DFT results

formula; symmetry; case; theory; result
Li3N; P6/mmm; +1% biaxial strain in the (0001) plane; DFT (PBE); (0001) out-of-plane strain -0.100 %
SnC; P63mc; -1.5% uniaxial strain along [1-100]; WC; "hole eff. mass (directional harmonic avg.) 0.203 mₑ; strain energy per atom 2.624 meV per atom; uniaxial stress (tension positive) -3.423 GPa"
bismuth(III) selenide; -; 2D sheet; PBEsol+D3(BJ); calculated band gap Eg 0.82 eV
germanium(II) oxide; Cmc21; -; rev-vdW-DF2; average volume per atom 15.1 Å3/atom